Simulation summary

Within PBEsol, ordered Mg0.2Cd0.8O in Cm (remark: doubtful: the gap is so narrow that the bands may be crossed or inverted) is found to have a calculated band gap of 0.1 eV.
Within PBE, InGaAl2SiO8 in Cm is found to have a formation enthalpy of -2.3 eV atom⁻¹.
Within PBEsol, Hf2ZrNbN4 in Cmmm is found to have a DOS within ~0.4 eV of E_F of 0.351 states/eV per atom.
Li substituting for Mg (site 4 of 4) in MgS in P63mc (1 in 24) was studied in PBEsol (remark: doubtful: the moment doesn't fit the electron count, so bands are partly filled on this k-mesh), where its calculated largest energy gap near the Fermi level equals 3.126 eV and its calculated HOMO-LUMO gap equals 0.000 eV.